First-principles data

Ga dangling bond (backed by two As and one O) with Ge in place of the Ga near the interface of Al2O3 on cation-terminated In0.5Ga0.5As(001), 0.3 Å into the In0.5Ga0.5As from interface 2, the lower cation-terminated (001) face of In0.5Ga0.5As against Al2O3 by HSE06 (remark: one site in one model; one charge is only metastable; the defect moves or rebonds away from this site; this method missed its lab check) → transition level above valence band of In0.5Ga0.5As (0/-2) 1.46 eV, transition level above valence band of In0.5Ga0.5As (-1/-2) 0.98 eV